## α-cristobalite SiO2(101) slab terminated by 4.9 single Si–OH groups per nm² of surface, etch step (*O)2(*S)SiF + HCl(g) → (*O)2SiClF + *SH (HCl breaking the Si-S back bond; S in place of one of the site's O neighbours), computational cell spanning 1.63 nm² in the surface plane
transition-state theory on HSE06-D3(BJ)//r2SCAN+rVV10 with a ωB97M-V cluster correction results
remark: r2SCAN+rVV10 missed its lab check on barriers
log10 of the rate of crossing the barrier in s⁻¹ (from the gas at 1 Torr, per free site, 25 °C): -16.4
log10 of the rate of crossing the barrier in s⁻¹ (from the gas at 1 Torr, per free site, 250 °C): -8.2
log10 of the rate of crossing the barrier in s⁻¹ (from the gas at 1 Torr, per free site, 600 °C): -3.8
log10 of the rate constant of crossing the barrier in s⁻¹ (from the adsorbed state, 25 °C): -11.7
log10 of the rate constant of crossing the barrier in s⁻¹ (from the adsorbed state, 250 °C): -1.7
log10 of the rate constant of crossing the barrier in s⁻¹ (from the adsorbed state, 600 °C): 3.7